Crystal & Symmetry & Case & experiment & Functional & Remark & Electron band mass [mₑ] \\
\hline
O4ScTa & I-4m2 & - & - & GLLB-SC & - & 0.65 \\
alpha-N4Si3 & P31c & -0.5% axial strain in the [11-20] direction & N4Si3 (amorphous): electron mass = 0.5 m_e (film, approximate value) & GFN1-xTB (tight binding) & - & 0.89 \\
ordered CdSn0.5Ge0.5O3 & R3 & +0.8% biaxial strain parallel to (0001) & - & PBE & - & 0.16 \\
ordered In0.5Ga0.5Se0.5Te0.5 & - & two-dimensional structure, under an in-plane biaxial strain of +2.4% & - & SCAN & - & 0.18 \\
CFKO3Sr & P-6m2 & keeping the KCaCO3F lattice & - & GLLB-SC & doubtful & 2.07 \\
ordered W0.5Mo0.5SeTe & P3m1 & +2.25% biaxial strain parallel to (0001) & - & PBE+D3(BJ) & doubtful & 0.54 \\
AlGaInSb3 & Cc & - & - & r²SCAN & - & 0.05 \\
ordered Sn0.5Ge0.5Se & - & two-dimensional structure & - & LDA & - & 0.12 \\
Bi5SbSeTe8 & - & sheet, +1% biaxial strain in its plane & - & MS2 & - & 0.10 \\
CdLi2S4Sn & I-42m & - & - & PBEsol+D3 & - & 0.24 \\
BiSbTe3 & - & two-dimensional structure & - & r²SCAN & - & 0.11 \\
SbSeI & Pnma & -0.5% uniaxial strain along [100] & - & PBE+D3(BJ) & - & 0.26 \\